Simulation summary

vdW-DF3-opt2 run on bismuth magnesium titanate in Cm, #8 finished: V/N = 14 Å³ per atom